ordered Cd0.5Zn0.5S0.5Se0.5 (#38)
functional: PET-OMat-S (machine-learned potential)
remark: doubtful: it includes the strain energy of another functional's geometry
energy of formation: -0.34 eV/atom

MgSiAs2 (#33)
functional: PET-MAD-S 1.6 (machine-learned potential)
energy of formation: -0.41 eV/atom

ordered Ga0.4Al0.6As (#160)
functional: optB88-vdW
energy of formation: -0.51 eV/atom

HgTaO3 (#221)
functional: DFT-PBEsol
energy of formation: -1.89 eV/atom

InCuGa2O4 (P-6m2)
functional: DFT-PBE
energy of formation: -1.34 eV/atom

TaNb2VO10 (#81)
functional: DFT-PBEsol
energy of formation: -2.66 eV/atom

BeHgZn2Te4 (#5)
functional: PET-OMat-S+D3(BJ) (machine-learned potential)
energy of formation: -0.26 eV/atom

VNbAs2Cl2 (#10)
functional: DFT-r2SCAN
remark: doubtful: it includes the strain energy of another functional's geometry
energy of formation: -0.80 eV/atom

LiH2N (#56)
functional: PBE+D3(BJ)
energy of formation: -0.56 eV/atom
measured: LiH2N (I-4): formation enthalpy -43.5 kcal/mol (298 K)

HfNb7N8 (#10)
functional: DFT-PBEsol
energy of formation: -1.30 eV/atom

InBN2 (#160)
functional: DFT-PBEsol
remark: doubtful: it includes the strain energy of another functional's geometry
energy of formation: 0.02 eV/atom

Sn2NCl (#166)
functional: PET-OMAD-S (machine-learned potential)
energy of formation: -0.05 eV/atom

LuAuSn (#216)
functional: DFT-r2SCAN
energy of formation: -0.90 eV/atom

GaB3N2P2 (Pmm2)
functional: DFT-r2SCAN
remark: doubtful: it includes the strain energy of another functional's geometry
energy of formation: -0.12 eV/atom

Zr2Ge2PCl (#99)
functional: PET-MAD-S 1.6 (machine-learned potential)
energy of formation: -0.99 eV/atom

ZrMg2 (Fd-3m)
functional: MACE-MPA-0 (machine-learned potential)
energy of formation: 0.12 eV/atom

MoSiC2 (P-4m2)
functional: vdW-DF-cx
energy of formation: 0.41 eV/atom

ZrSe2 (#194)
functional: DFT (LDA)
remark: doubtful: it includes the strain energy of another functional's geometry
energy of formation: -1.19 eV/atom

SrZrPt4 (#216)
functional: DFT-PBE
remark: doubtful: it includes the strain energy of another functional's geometry
energy of formation: -0.69 eV/atom

SrTi2ZrO6 (#123)
functional: DFT (LDA)
remark: doubtful: it includes the strain energy of another functional's geometry
energy of formation: -3.23 eV/atom

MnCoAs4 (#10)
functional: DFT-PBEsol
energy of formation: -0.33 eV/atom

LaGaGe (P-6m2)
functional: MACE-MPA-0 (machine-learned potential)
energy of formation: -0.74 eV/atom

SnCdO2 (#99)
functional: DFT (LDA)
energy of formation: -1.18 eV/atom

ReWMoO9 (#10)
functional: RPBE
remark: doubtful: it includes the strain energy of another functional's geometry
energy of formation: -1.71 eV/atom